DFT results

When Cu2O5Sc2Sr3Te2 (space group I4/mmm) is calculated with DD-PBE0, the theoretical E_gap is 2.93 eV.
We ran rev-vdW-DF2 on Ag2Cl6SnSr (space group R3) and found that its enthalpy of formation is -1.34 eV/atom.
We ran PET-MAD-S 1.6 (machine-learned potential) on Co3IrNb4 (space group I4/mmm) (-1.5% uniaxial strain parallel to [110]) and found that its strain-induced change in total energy is 0.316 meV per atom and its uniaxial stress σ (positive in tension) is -0.574 GPa.
When Ca2O2SeTeZn2 (space group P3m1) is calculated with PET-OMat-S (machine-learned potential), the Voigt–Reuss–Hill shear modulus is 25.11 GPa, the E_VRH is 65.23 GPa, the elastic stiffness c11 is 101.7 GPa, the elastic stiffness c12 is 43.21 GPa, the elastic stiffness c13 is 31.42 GPa and the elastic stiffness c33 is 78.44 GPa.
When MgV5 (space group Cmmm) (same cell size and shape as V5Al) is calculated with DFT (PBEsol) (remark: without LO-TO splitting), the maximum zone-center phonon frequency (no LO-TO splitting) is 419 cm^-1.
When CdSc2InN (space group P4/mmm) is calculated with N12, the lowest optical-branch frequency at the BZ center (negative for an imaginary mode) is 60.62 cm^-1.
We ran EAM (force field) on Pd3W (space group I4/mmm) (+1% uniaxial strain parallel to [110]) and found that its strain-induced change in total energy is 0.463 meV per atom and its uniaxial stress σ (positive in tension) is 0.879 GPa.
When Al4N3P (space group P3m1) (under 6 GPa pressure) is calculated with DFT (r2SCAN), the unit-cell edge length a is 3.232 Å, the lattice constant c is 10.64 Å, the ρ is 3.119 g/cc, the mean nearest-neighbour (NN) spacing is 1.925 Å, the smallest first-neighbour distance of aluminum is 1.877 Å and the longest Al–X distance (X = first-shell neighbor) is 1.937 Å.
We ran MACE-MPA-0 (machine-learned potential) on Ba3La4O9 (space group R3) and found that its volume is 20.1 Å³/atom.
When MgPb2SnTe4 (space group R-3m) is calculated with DFT (r2SCAN), the volume is 32.1 Å³/atom.
When AuCs3K2Sb2 (space group R-3m) (biaxial ε_∥ = +1.2%, (0001) plane) is calculated with DFT (PBEsol), the volume is 40.5 Å³/atom.
When Ag2FeVS4 (space group Amm2) is calculated with hybrid DFT (HSE06) (remark: not the ground state; doubtful), the theoretical E_gap is 1.21 eV.
When Ag2GeS3SeSr (space group P1) is calculated with PET-OMat-S+D3(BJ) (machine-learned potential), the volume is 22.6 Å³/atom.
When Li2CdCl2Br2 (space group Cmmm) (on the lattice of Li2MgCl2Br2) is calculated with PBE0, the theoretical E_g^dir is 5.201 eV.
When C15b HfNi5 is calculated with DFT (PBEsol) (remark: without LO-TO splitting), the maximum zone-center phonon frequency (no LO-TO splitting) is 424 cm^-1.
We ran RPA@r2SCAN on NiPTe (space group P3m1) (remark: doubtful: it includes the strain energy of another functional's geometry) and found that its enthalpy of formation is -0.05 eV/atom.
When AlCuPt2 (space group Cmmm) is calculated with DFT (r2SCAN), the ρ is 14.45 g/cc, the mean nearest-neighbour (NN) spacing is 2.642 Å, the unit-cell edge length a is 5.610 Å, the b lattice parameter is 6.907 Å, the lattice constant c is 2.852 Å and the minimum pair distance r_min around Pt sites is 2.642 Å.
When Hf6InMo3Tl2 (space group Cmmm) is calculated with DFT (r2SCAN), the enthalpy of formation is -0.17 eV/atom.
We ran DFT (PBEsol) on H6NaOsY (space group F-43m) and found that its lowest optical-branch frequency at the BZ center (negative for an imaginary mode) is 159.1 cm^-1, its ⟨ε_∞⟩ is 5.412, its static refractive index n(0) averaged over directions is 2.326 and its optical anisotropy Δn (n_e − n_o) is 0.000.
When C2CoSc (space group Amm2) is calculated with DFT (PBEsol), the enthalpy of formation is -0.41 eV/atom.
When CsF5RbSb (space group Amm2) (biaxial ε_∥ = -0.8%, (100) plane) is calculated with DFT (PBEsol), the volume is 20.2 Å³/atom.
We ran hybrid DFT (HSE06) on Al3BP3Sb (space group Amm2) and found that its theoretical E_gap is 1.39 eV.
When BZO (BaZrO3) (space group I4/mcm) (under +1.5% shear between [110] and [001]) is calculated with DFT (PBEsol), the strain-induced change in total energy is 0.804 meV per atom and the tangential stress is 1.227 GPa.
We ran DFT-LDA on PS2 (space group C2/m) (remark: without LO-TO splitting) and found that its maximum zone-center phonon frequency (no LO-TO splitting) is 487 cm^-1.
We ran PBEsol on HSE06 bands + SOC on zinc-blende magnesium telluride (biaxial ε_∥ = +2.4%, (001) plane) and found that its one-third of the trace of the electron mobility tensor at 300 K is 422.5 cm²/Vs, its 300 K electron mobility averaged within the strain plane is 424.6 cm²/Vs, its mobility of electrons along the normal to the strained plane at T = 300 K is 418.5 cm²/Vs, its directionally averaged hole mobility at 300 K is 45.77 cm²/Vs, its mean in-plane hole mobility at 300 K (plane of strain) is 38.26 cm²/Vs and its 300 K hole mobility in the direction normal to the strained plane is 60.78 cm²/Vs.
We ran hybrid DFT (HSE06) on Mo2Cr3Fe (space group R-3m) (+3% uniaxial strain along [11-20], other dimensions held) and found that its theoretical E_gap is 0.00 eV.
When Ba2AlSi (space group Amm2) is calculated with PBEsol+D3(BJ) (remark: doubtful: it includes the strain energy of another functional's geometry), the enthalpy of formation is -0.31 eV/atom.
When AlInSSi (space group Cc) is calculated with PET-MAD-S 1.6 (machine-learned potential), the speed of sound (shear waves, polycrystal) is 2.818 km/s and the Debye temperature from elastic constants is 324.3 K.
We ran DFT (PBEsol) on AsBaHgRb (space group F-43m) and found that its harmonic mean of the directional hole effective masses is 0.381 m₀, its Voigt–Reuss–Hill shear modulus is 16.45 GPa, its E_VRH is 41.28 GPa, its elastic stiffness c11 is 45.49 GPa and its elastic stiffness c12 is 19.25 GPa.
When Hf5Pd (space group P4/mmm) is calculated with hybrid DFT (HSE06) (remark: without LO-TO splitting), the maximum zone-center phonon frequency (no LO-TO splitting) is 146 cm^-1.
When orthorhombic potassium cyanide (space group Pmmn) (under +6.75% shear between [001] and [100]) is calculated with DFT (r2SCAN), the mean nearest-neighbour (NN) spacing is 1.731 Å, the smallest first-neighbour distance of carbon is 1.169 Å and the longest C–X distance (X = first-shell neighbor) is 1.169 Å.
We ran PET-OMat-S (machine-learned potential) on Cu2Ir (space group C2/m) and found that its lowest optical-branch frequency at the BZ center (negative for an imaginary mode) is 98.05 cm^-1.